DFT results

Q: What does r2SCAN+rVV10 give for a self-trapped hole (STH) in hexagonal PrErH2Cl4 (P-6m2)?
A: The polaron stabilization energy is 0.57 eV, the energy level above the valence band maximum is 1.73 eV, the strain energy of the distorted lattice is 1.16 eV and the barrier height for site-to-site hopping is 0.27 eV.

Task: estimate the r2SCAN meta-GGA result for a self-trapped hole (STH) in tetragonal SrMg3SiN4 (I41/a).
Answer: polaron stabilization energy 0.16 eV, energy level above the valence band maximum 0.71 eV and strain energy of the distorted lattice 0.55 eV

Q: What does r2SCAN+rVV10 give for a self-trapped electron in 3R-WS2 (R3m) (remark: no self-trapped carrier was found)?
A: The polaron stabilization energy is 0.00 eV.

Task: estimate the r2SCAN+rVV10 result for a self-trapped hole (STH) in monoclinic Cd2ZnTe3 (Cc) (remark: no self-trapped carrier was found).
Answer: polaron stabilization energy 0.00 eV

Q: What does r2SCAN meta-GGA give for a self-trapped hole (STH) in tetragonal Zn5SeS4 (I-4m2) (remark: no self-trapped carrier was found)?
A: The polaron stabilization energy is 0.00 eV.

Task: estimate the r2SCAN meta-GGA result for an electron trapped by its own lattice distortion in chalcopyrite CdSiAs2 (I-42d) (remark: no self-trapped carrier was found).
Answer: polaron stabilization energy 0.00 eV

Q: What does r2SCAN meta-GGA give for an electron trapped by its own lattice distortion in monoclinic OsSbSe (P21/c) (remark: no self-trapped carrier was found)?
A: The polaron stabilization energy is 0.00 eV.

Task: estimate the r2SCAN meta-GGA result for a self-trapped hole in Cu2InGaS4 (I-4) (remark: no self-trapped carrier was found).
Answer: polaron stabilization energy 0.00 eV

Q: What does r2SCAN meta-GGA give for a self-trapped hole (STH) in stannite Cu2CdGeSe4 (I-42m) (remark: no self-trapped carrier was found)?
A: The polaron stabilization energy is 0.00 eV.

Q: What does r2SCAN meta-GGA give for a self-trapped hole (STH) in anorthite (CaAl2Si2O8) (P-1)?
A: The polaron stabilization energy is 1.08 eV, the energy level above the valence band maximum is 2.73 eV and the strain energy of the distorted lattice is 1.65 eV.

Q: What does r2SCAN meta-GGA give for a self-trapped hole (STH) in natrotantite (Na2Ta4O11)?
A: The polaron stabilization energy is 0.77 eV, the energy level above the valence band maximum is 2.15 eV, the strain energy of the distorted lattice is 1.38 eV and the barrier height for site-to-site hopping is 0.45 eV.

Q: What does r2SCAN+rVV10 give for a self-trapped electron in Ba3Sb2S7 (C2/c)?
A: The polaron stabilization energy is 0.64 eV.

Task: estimate the r2SCAN meta-GGA result for a self-trapped hole (STH) in hexagonal Bi2Si3O9 (P63/m).
Answer: polaron stabilization energy 0.31 eV, energy level above the valence band maximum 1.60 eV, strain energy of the distorted lattice 1.29 eV and barrier height for site-to-site hopping 0.30 eV

Task: estimate the r2SCAN meta-GGA result for a self-trapped hole in Ca2Mg(PO4)2·2H2O (P-1).
Answer: polaron stabilization energy 1.02 eV, energy level above the valence band maximum 2.48 eV, strain energy of the distorted lattice 1.46 eV and barrier height for site-to-site hopping 0.43 eV

Q: What does r2SCAN+rVV10 give for an electron trapped by its own lattice distortion in monoclinic Cu2CdSnTe3S (Cm) (remark: no self-trapped carrier was found)?
A: The polaron stabilization energy is 0.00 eV.

Task: estimate the r2SCAN+rVV10 result for a self-trapped hole in WSeS (P-6m2) (remark: no self-trapped carrier was found).
Answer: polaron stabilization energy 0.00 eV

Q: What does r2SCAN+rVV10 give for a self-trapped electron in Mg2CdZnSe4 (I-42m) (remark: no self-trapped carrier was found)?
A: The polaron stabilization energy is 0.00 eV.

Q: What does r2SCAN meta-GGA give for an electron trapped by its own lattice distortion in cubic Y3Cu3Sb4 (I-43d) (remark: no self-trapped carrier was found)?
A: The polaron stabilization energy is 0.00 eV.

Task: estimate the r2SCAN+rVV10 result for an electron trapped by its own lattice distortion in monoclinic TiSnO3 (P21/m).
Answer: polaron stabilization energy 0.47 eV, Ec − Et 1.21 eV, strain energy of the distorted lattice 0.74 eV and barrier height for site-to-site hopping 0.11 eV

Task: estimate the r2SCAN meta-GGA result for a self-trapped hole (STH) in monoclinic K2(OH)Br (P21/m).
Answer: polaron stabilization energy 0.96 eV, energy level above the valence band maximum 2.20 eV, strain energy of the distorted lattice 1.24 eV and barrier height for site-to-site hopping 0.29 eV

Task: estimate the r2SCAN meta-GGA result for an electron trapped by its own lattice distortion in monoclinic AgZnPO4 (P21) (remark: no self-trapped carrier was found).
Answer: polaron stabilization energy 0.00 eV

Q: What does r2SCAN meta-GGA give for a self-trapped electron in B6As (R-3m) (remark: no self-trapped carrier was found)?
A: The polaron stabilization energy is 0.00 eV.

Q: What does r2SCAN meta-GGA give for a self-trapped hole (STH) in stannite-type CuZn2InS4 (remark: no self-trapped carrier was found)?
A: The polaron stabilization energy is 0.00 eV.

Task: estimate the r2SCAN+rVV10 result for a self-trapped electron in SbOF3 (P-1).
Answer: polaron stabilization energy 0.56 eV, Ec − Et 2.45 eV, strain energy of the distorted lattice 1.89 eV and barrier height for site-to-site hopping 0.55 eV